DFT results

Q: What does PBEsol ΔSCF on r²SCAN+rVV10 geometries give for a surface Mo atom (bonded to 10 Mo, and to Ti and Cl of the adsorbate; level with the adsorbate-free surface's top heavy atom; one of 3 alike) beside the adsorbed product of the step TiCl4 → TiCl3* + Cl* on uncovered (110) face of molybdenum (surface concentration Γ = 0.89 nm⁻²) (remark: its lab check passed, but had no case like this; the product may have lower forms)?
A: The core-level Mo 3d5/2 binding energy (from the Fermi level, calibrated to one measured line) is 227.66 eV and the core-level Mo 3d5/2 binding-energy shift (relative to the substrate's own line) is -0.23 eV.